Calculated properties

- H/O/TiN(111) with a full O layer on the next-layer N sites and an H:O ratio of 1:3, H sitting on O, (dimethylamino)trimethylsilane adsorbed, 0.93 nm² cell: optB88-vdW//r²SCAN+rVV10 (remark: not checked against measurements) adsorption energy of the intact molecule, negative when bound -1.33 eV